First-principles data

- wurtzite Al0.75Sc0.25N containing 8.33 at.% yttrium relative to total cations, zero stress, one Al32Sc12Y4N48 SQS supercell, best unconstrained minimum-energy path found for switching 48 f.u.: DFT (PBEsol) (remark: not checked against measurements) switching barrier 59.8 meV per formula unit
- polar orthorhombic (Pca21) Hf0.5Zr0.5O2 with Y on 6.25% of the cation sites and compensating vacancies on 1.56% of the O sites, film orientation (111), biaxial strain +1%, one Hf15Zr15Y2O63 SQS, switching path: uniform, polar ↔ spacer layer swap: r2SCAN meta-GGA (remark: not checked against measurements) switching barrier 39.4 meV per formula unit, energy of the reversed state relative to the start, with the dopants left in place 12.1 meV per formula unit, spontaneous polarization (half the charge switched along c) 44.0 μC/cm²
- ZrO2 in the polar orthorhombic Pca2₁ phase with Sr on 6.25% of the cation sublattice, layered by filling adjacent cation planes ⊥ b in turn, and charge-compensating vacancies on 3.12% of O sites, stress-free Zr30Sr2O62 supercell, uniform polarization switching through the Pbcm phase, oxygen passing through the cation planes: DFT (PBEsol) (remark: not checked against measurements) switching barrier 166.0 meV per formula unit, energy of the reversed state relative to the start, with the dopants left in place -0.1 meV per formula unit, spontaneous polarization (half the charge switched along c) 63.5 μC/cm²
- wurtzite AlN with Be on 8.33% of the cation sites and O on 8.33% of the anion sites, stress-free, one quasi-random Al44Be4N44O4 cell, lowest unconstrained path found for polarization reversal in 48 formula units: HSE06 on r²SCAN+rVV10 geometries (remark: not checked against measurements) switching barrier 79.7 meV per formula unit
- HfO2 in the polar orthorhombic Pca2_1 phase, film orientation (001), biaxial strain -3%, switching mode uniform, path via Pbcm with O through the cation planes: HSE06 on r²SCAN+rVV10 geometries (remark: not checked against measurements) switching barrier 175.1 meV per formula unit
- Ge-doped polar orthorhombic Hf0.5Zr0.5O2 (Pca2₁) with Ge on 6.25% of cation sites, (111) film, +2% biaxial strain, Hf15Zr15Ge2O64 SQS cell, homogeneous polarization switching via the tetragonal phase: HSE06 on r²SCAN+rVV10 geometries (remark: not checked against measurements; the tetragonal structure is distorted) switching barrier 22.3 meV per formula unit
- Te-doped polar orthorhombic Hf0.5Zr0.5O2 (Pca2₁) with Te on 12.5% of cation sites, zero external stress, one special quasi-random Hf14Zr14Te4O64 cell, domain-wall-free switching with interchange of the spacer and polar layers: DFT (PBEsol) (remark: not checked against measurements; another path to the same state is lower) switching barrier 100.8 meV per formula unit
- wurtzite GaN containing 16.7 at.% gadolinium relative to total cations, stress-free, one Ga40Gd8N48 SQS, homogeneous ferroelectric reversal along the path through the layered-hexagonal nonpolar reference: r²SCAN+rVV10 (remark: not checked against measurements) switching barrier 375.9 meV per formula unit, energy of the reversed state relative to the start, with the dopants left in place 4.5 meV per formula unit
- polar orthorhombic (Pca21) HfO2 with Mg on 3.12% of the cation sites and compensating vacancies on 1.56% of the O sites, (111) film at +2% biaxial strain, one quasi-random Hf31MgO63 cell, uniform polarization reversal with the polar and spacer layers swapping roles: HSE06 on r²SCAN+rVV10 geometries (remark: not checked against measurements; may be too low, as this method's own top may lie elsewhere; another path to the same state is lower) switching barrier 32.7 meV per formula unit
- wurtzite AlN containing 16.7 at.% lutetium relative to total cations, (0001) film, in-plane biaxial strain -1%, a single quasi-random Al40Lu8N48 configuration, best (lowest) unconstrained path found for reversing P in 48 f.u.: r²SCAN+rVV10 (remark: not checked against measurements) switching barrier 74.8 meV per formula unit
- polar orthorhombic (Pca21) HfO2 with Al on 6.25% of the cation sites and compensating vacancies on 1.56% of the O sites, Hf30Al2O63 SQS (one configuration), (001) film strained biaxially by -1%, collective polarization reversal, anions crossing the cation planes, Pbcm-mediated: DFT-LDA (remark: not checked against measurements) switching barrier 143.9 meV per formula unit, energy of the reversed state relative to the start, with the dopants left in place 13.6 meV per formula unit, spontaneous polarization (half the charge switched along c) 70.5 μC/cm²
- polar orthorhombic (Pca21) Hf0.5Zr0.5O2, (111) film at -2% biaxial strain, one quasi-random Hf16Zr16O64 cell, uniform polarization reversal through the tetragonal structure: r2SCAN meta-GGA (remark: not checked against measurements) switching barrier 50.6 meV per formula unit, spontaneous polarization (half the charge switched along c) 56.2 μC/cm²
- polar Pca2₁ phase of ZrO2 with 6.25 cat.% Y and 6.25 cat.% Nb, film orientation (001), biaxial strain 0%, one Zr28Y2Nb2O64 SQS, switching path: uniform, polar ↔ spacer layer swap: DFT (PBEsol) (remark: not checked against measurements) switching barrier 33.2 meV per formula unit, energy of the reversed state relative to the start, with the dopants left in place -1.5 meV per formula unit, spontaneous polarization (half the charge switched along c) 53.9 μC/cm²
- polar orthorhombic (Pca21) Hf0.5Zr0.5O2 with Ga on 6.25% of the cation sites and compensating vacancies on 1.56% of the O sites, (001) film, in-plane biaxial strain 0%, a single quasi-random Hf15Zr15Ga2O63 configuration, best (lowest) unconstrained path found for reversing P in 32 f.u.: r2SCAN meta-GGA (remark: not checked against measurements) switching barrier 26.5 meV per formula unit
- polar orthorhombic (Pca21) Hf0.5Zr0.5O2 with Mg on 3.12% of the cation sites and compensating vacancies on 1.56% of the O sites, Zr16Hf15MgO63 SQS (one configuration), (001) film strained biaxially by +2%, collective polarization reversal, anions crossing the cation planes, Pbcm-mediated: r2SCAN meta-GGA (remark: not checked against measurements) switching barrier 167.5 meV per formula unit, energy of the reversed state relative to the start, with the dopants left in place 0.7 meV per formula unit, spontaneous polarization (half the charge switched along c) 71.4 μC/cm²
- wurtzite ZnO containing 4.17 at.% magnesium relative to total cations, stress-free, one Zn46Mg2O48 SQS, homogeneous ferroelectric reversal along the path through the layered-hexagonal nonpolar reference: DFT (PBEsol) (remark: not checked against measurements) switching barrier 113.8 meV per formula unit, energy of the reversed state relative to the start, with the dopants left in place 0.0 meV per formula unit